DFT results

* NaHgSbSe4 in I-4: PBEsol (remark: doubtful) mean electronic relative permittivity 6.605, long-wavelength refractive index (mean over directions) 2.570
* TaNbWSi6 in Fmm2: HSE06 computed band gap 0.00 eV